{"formula": "tetragonal ZnY2ScN", "sg": "P4/mmm", "xc": "r2SCAN+D3(BJ)-ATM", "heat of formation [eV per atom]": -1.02}
{"formula": "hexagonal Mo2Ru3Ni", "sg": "P-6m2", "xc": "GAM", "heat of formation [eV per atom]": 0.13}
{"formula": "orthorhombic Sr2MgAs2", "sg": "Cmc21", "xc": "PBEsol", "heat of formation [eV per atom]": -1.08}
{"formula": "tetragonal CaZn2GaSi", "sg": "I4mm", "xc": "PBEsol", "heat of formation [eV per atom]": -0.37}
{"formula": "RbHgBiBr3Cl3", "sg": "P1", "xc": "LDA", "remark": "doubtful: it includes the strain energy of another functional's geometry", "heat of formation [eV per atom]": -1.19}
{"formula": "hexagonal YVB4", "sg": "P6/mmm", "xc": "PBEsol", "heat of formation [eV per atom]": -0.74}
{"formula": "Ba4AgZn", "sg": "P4/mmm", "xc": "HSE06", "heat of formation [eV per atom]": -0.14}
{"formula": "trigonal Cs2RbCl3", "sg": "P-3m1", "xc": "mBEEF", "heat of formation [eV per atom]": -2.26}
{"formula": "Ba2AlBiO6", "sg": "Fm-3m", "xc": "vdW-DF2", "heat of formation [eV per atom]": -2.52}
{"formula": "BaRhSbO6", "sg": "P312", "xc": "SevenNet-0+D3(BJ) (machine-learned potential)", "heat of formation [eV per atom]": -1.58}
{"formula": "orthorhombic LaPdZn2Al", "sg": "Imm2", "xc": "OFR2", "remark": "doubtful: it includes the strain energy of another functional's geometry", "heat of formation [eV per atom]": -0.57}
{"formula": "orthorhombic LaWN3 (lanthanum tungsten nitride)", "sg": "Pmc21", "xc": "WC", "heat of formation [eV per atom]": -1.37}
{"formula": "monoclinic YPb2SbO6", "sg": "C2/m", "xc": "LDA", "heat of formation [eV per atom]": -2.26}
{"formula": "orthorhombic ordered Mg0.75Zn0.25Se", "sg": "Amm2", "xc": "r²SCAN", "heat of formation [eV per atom]": -1.27}
{"formula": "Ta2O5", "sg": "C2/m", "expt.": "Ta2O5 (phase not stated): formation enthalpy = -489 kcal/mol (298 K)", "xc": "MACE-MPA-0 (machine-learned potential)", "remark": "doubtful: it relaxed to a cell whose proportions differ from the given one's by over 8%", "heat of formation [eV per atom]": -2.93}
{"formula": "Al4N3P", "sg": "Pm", "xc": "TPSS", "heat of formation [eV per atom]": -1.04}